DFT results

NH2/H-terminated Si(100)-(2×1) (one of each per dimer, all NH2 on the same side of the dimer row), loss peak (mostly the antisymmetric N-H stretch of NH2 bonded to Si) in the infrared difference spectrum (after less before, reacting groups only, field normal to the surface, 20 cm-1 line width) of the step N-H* + HfCl4 → N-HfCl3* + HCl, 1.2 nm² cell by r2SCAN+rVV10 (remark: not checked against measurements; the product may have lower forms) => IIR lost per cell (one line of equal height) 2.7 km/mol
hydroxylated m-HfO2(-111) with 2.3 terminal and 2.3 bridging OH groups per nm², loss peak (mostly the O-H stretch of OH bonded to Hf) in the infrared difference spectrum (after less before, reacting groups only, field normal to the surface, 20 cm-1 line width) of the step O-H* + AlEt3 → O-AlEt2* + C2H6, 1.3 nm² cell by r2SCAN+rVV10 (remark: not checked against measurements; the product may have lower forms) => IIR lost per cell (one line of equal height) 12 km/mol